DFT results

## CaMn2NP (space group Cmcm), (100) surface, 3.6 Å film
HSE06 results
computed band gap: 0.00 eV

## CoPtCu4 (space group P-3m1), (10-10) surface, 13.5 Å film
PBEsol results
work function: 4.88 eV

## Ru4Zn2GaGe (space group P4/mmm)
HISS results
density of states within about 0.4 eV of the Fermi level: 0.753 states/eV per atom

## KB2SbO6 (space group R-3, no. 148), neutral Li in an interstitial position, 40-atom cell, from the pure elements
SevenNet-0 (machine-learned potential) results
formation energy: -1.00 eV